Computed values

At the HSE06 level, Pb2Cd2S3Te (Cm) (+1.6% uniaxial strain along [010]) shows a volume of 26.4 Å³ per atom.
According to SCAN, Mg2Pt6C (Fm-3m) (on the lattice of Mg2Rh6C) has a density of states within about 0.2 eV of the Fermi level of 0.117 states/eV per atom.
According to GAM, Mg3Ni5PdSb3 (Imm2) has a calculated band gap of 0.00 eV.
At the EV93 level, Zn6S2Te3Se (Cm) shows a hole mass (harmonic mean over directions) of 0.300 m_e.
At the r2SCAN level, InGaPSb (P3m1) shows a volume of 27.4 Å³ per atom.
At the HSE06 level, Be2SbN3 (Cmc21) (on the lattice of Be2PN3) shows a calculated band gap of 3.81 eV.
At the PBEsol level, MgTaAu2 (P4/mmm) shows a bulk modulus of 137 GPa.
At the PBEsol level, MgZn5S6 (P3m1) shows a calculated band gap of 2.15 eV.
According to WC, LuCu2 (Fd-3m) has a volume of 15.6 Å³ per atom.
According to HISS, Hf3TiSe5Te3 (P3m1) (at 8 GPa) has a density of states within about 0.4 eV of the Fermi level of 0.182 states/eV per atom.
At the HISS level, Ti5VC3N3 (P3m1) shows a density of states within about 0.4 eV of the Fermi level of 0.249 states/eV per atom.
At the DD-PBE0 level, InGa2N3 (Imm2) shows a calculated band gap of 1.64 eV.